DFT results

Task: estimate the HISS result for an arsenic substitutional on sulfur (As_S) (site 2 of 2) in a sheet of ZrS₂I₂ (1-in-12 replacement).
Answer: calculated widest gap near the Fermi level 1.488 eV, calculated gap between filled and empty levels 1.488 eV, net spin moment of the cell 1 μB and largest spin moment on one atom 0.204 μB

Task: estimate the rev-vdW-DF2 result for the (100) surface plane of orthorhombic AgAlO₂ (t_film = 13.4 Å).
Answer: ionization energy 5.54 eV

Q: What does DFT (r2SCAN) give for the (001) surface plane of IrNi in I4₁/amd (t_film = 7.5 Å)?
A: The density of states within about 0.2 eV of the Fermi level is 1.606 states/eV per atom.

Q: What does OFR2 give for the (10-10) surface plane of ScNiAl in P-62m (t_film = 17.7 Å)?
A: The work function is 3.54 eV.

Task: estimate the PBEsol+SOC result for the (10-10) surface plane of La₃FeAl₃Si₂ in P-62m (t_film = 6.1 Å).
Answer: magnetic moment 0.21 μB per atom

Q: What does DFT (r2SCAN) give for Pb₄CdS₃Se₂ in R3m?
A: The hole mass (harmonic mean over directions) is 0.246 m_e.

Q: What does LAK give for a magnesium substitutional on cobalt (Mg_Co) in Heusler NbCo₂Al in Fm-3m (25% Mg substitution)?
A: The density of states within about 0.4 eV of the Fermi level is 0.311 states/eV per atom, the spin polarisation near the Fermi level is 42.04 %, the net spin moment of the cell is 3.029 μB and the largest spin moment on one atom is 1.604 μB.

Task: estimate the r²SCAN+SOC result for the (100) surface plane of ScPtIn₂ in I4/mmm (t_film = 11.2 Å).
Answer: work function 4.05 eV

Task: estimate the DFT (LDA) result for the (11-20) surface plane of SrMg₂As₂ in P-3m1 (t_film = 17.6 Å).
Answer: ionization energy 4.45 eV

Task: estimate the HSEsol result for YNi₁₁Si in C2/m.
Answer: density of states within about 0.4 eV of the Fermi level 0.285 states/eV per atom, spin polarisation near the Fermi level -5.57 % and largest spin moment on one atom 1.005 μB

Task: estimate the DFT-PBEsol result for a neutral Ni vacancy (next to 4 Fe, 2 Ni, 2 Pd and 4 Pt) in Fe3Pt4PdNi4 in Pm (24-atom cell).
Answer: density of states within about 0.4 eV of the Fermi level 0.934 states/eV per atom, spin polarisation near the Fermi level -48.14 %, net spin moment of the cell 27.03 μB and largest spin moment on one atom 3.163 μB

Task: estimate the hybrid DFT (HSE06) result for a neutral platinum-on-nickel antisite (Pt_Ni) (site 3 of 3) in MoPt₆Ni₅ in Cmmm (36 atoms per supercell, pure elements as reference) (remark: doubtful: it includes the strain energy of another functional's geometry).
Answer: formation energy 0.19 eV